## CaCo3(CO3)4 (space group P1, no. 1)
r2SCAN+U results
logarithmic volume derivative of the magnetic moment: 0.04
bulk modulus: 113 GPa

## ScTi2Cu6 (space group R-3m, no. 166)
DFT-r2SCAN results
logarithmic volume derivative of the magnetic moment: 1.84
bulk modulus: 122 GPa

## Sc2MgC (space group P63/mmc, no. 194)
DFT-r2SCAN results
logarithmic volume derivative of the magnetic moment: 0.25
bulk modulus: 66.1 GPa

## SrCaNi3 (space group P3m1, no. 156)
r2SCAN+rVV10 results
logarithmic volume derivative of the magnetic moment: 2.02
bulk modulus: 39.0 GPa

## Zr2PdGa3 (space group P63/mmc, no. 194)
DFT-r2SCAN results
logarithmic volume derivative of the magnetic moment: 1.09
bulk modulus: 135 GPa

## La4RhGa3 (space group Pmm2)
DFT-r2SCAN results
logarithmic volume derivative of the magnetic moment: 1.34
bulk modulus: 56.3 GPa

## Fe2MnGa (space group P4/mmm)
DFT-r2SCAN results
logarithmic volume derivative of the magnetic moment: 0.52
bulk modulus: 154 GPa

## Mg4MnPt5 (space group P4/mmm, no. 123)
DFT-r2SCAN results
logarithmic volume derivative of the magnetic moment: 0.31
bulk modulus: 144 GPa

## Ti5Mn4Rh (space group P4/mmm, no. 123)
DFT-r2SCAN results
logarithmic volume derivative of the magnetic moment: 5.37
bulk modulus: 123 GPa

## Sr3Mn2FeO9 (space group P-3m1)
r2SCAN+U results
logarithmic volume derivative of the magnetic moment: 0.18
bulk modulus: 173 GPa

## ordered CoIn0.5Ga0.5 (space group P4/mmm, no. 123)
DFT-r2SCAN results
logarithmic volume derivative of the magnetic moment: 2.79
bulk modulus: 132 GPa

## Sr2Ca3Ga2 (space group C2/m, no. 12)
DFT-r2SCAN results
logarithmic volume derivative of the magnetic moment: -0.55
bulk modulus: 22.5 GPa

## FeIr2 (space group P-3m1, no. 164)
DFT-r2SCAN results
logarithmic volume derivative of the magnetic moment: 1.16
bulk modulus: 284 GPa

## MoPt6Zn (space group P4/mmm)
DFT-r2SCAN results
logarithmic volume derivative of the magnetic moment: 2.31
bulk modulus: 255 GPa

## Nb3Fe4B7 (space group Cmcm, no. 63)
DFT-r2SCAN results
logarithmic volume derivative of the magnetic moment: 1.65
bulk modulus: 272 GPa

## Ba2ScBi2 (space group Ibam)
r2SCAN+rVV10 results
logarithmic volume derivative of the magnetic moment: 1.05
bulk modulus: 31.8 GPa

## EuMn2Sb2 (space group P-3m1, no. 164)
r2SCAN+rVV10 results
logarithmic volume derivative of the magnetic moment: 0.17
bulk modulus: 47.2 GPa

## ScHfAl2 (space group Cmmm, no. 65)
DFT-r2SCAN results
logarithmic volume derivative of the magnetic moment: 1.88
bulk modulus: 98.2 GPa

## Y8C4Bi (space group C2/m, no. 12)
DFT-r2SCAN results
logarithmic volume derivative of the magnetic moment: 0.60
bulk modulus: 68.7 GPa

## Ni2Si(P2O7)2 (space group C2/c, no. 15)
r2SCAN+U results
logarithmic volume derivative of the magnetic moment: 0.00
bulk modulus: 76.0 GPa

## Ta6V5Ru (space group Immm, no. 71)
DFT-r2SCAN results
logarithmic volume derivative of the magnetic moment: 5.56
bulk modulus: 185 GPa

## SmFeB4 (space group Pbam, no. 55)
DFT-r2SCAN results
remark: 4f moments left out
logarithmic volume derivative of the magnetic moment: 2.95
bulk modulus: 184 GPa

## Sc3Te (space group Cmcm)
DFT-r2SCAN results
logarithmic volume derivative of the magnetic moment: 0.15
bulk modulus: 69.3 GPa

## ScHfCoIr (space group F-43m)
DFT-r2SCAN results
logarithmic volume derivative of the magnetic moment: 1.19
bulk modulus: 165 GPa